| compound | case | method | remark | bond length O-Ga [Å] | bond length O-C (to the adsorbate) [Å] |
|---|---|---|---|---|---|
| bare β-Ga2O3 (010) surface | surface O atom (bonded to Ga, and to C of the adsorbate; 0.2 Å above the adsorbate-free surface's top heavy atom) beside intact adsorbed acetylacetone (enol), coverage 0.73 per nm² | r2SCAN+rVV10 | the surface is metastable, as it has a lower form; at best metastable, as a reacted form is lower; a bond of the surface opens | 1.83 | 1.42 |